Calculated properties

## bare rutile TiO2(110), ordered monolayer of the thiol C11H22S (R-SH → RS* + H*, R = undec-10-enyl, H* on a surface anion), 3.49 molecules per nm², 2 per cell
rev-vdW-DF2 results
remark: this kind of calculation missed its lab check; sensitive to the slab's thickness; protons moved, so the layer isn't quite the equation's product
height of the monolayer's topmost atom above that of the uncoated surface, excluding hydrogen atoms: 10.5 Å